Calculated properties

intermetallic Ni<sub>2</sub>AuCu<sub>3</sub> in P4/mmm, tetragonal by GGA-PBEsol -> density of states within about 0.2 eV of the Fermi energy 0.690 states/eV per atom